Calculated properties

[PET-MAD-S 1.6 (machine-learned potential)] Ti₂HfC₃ (No. 12), -1% strain applied along the [100] axis: strain energy = 1.358 meV per atom, axial stress under uniaxial loading (tensile positive) = -3.942 GPa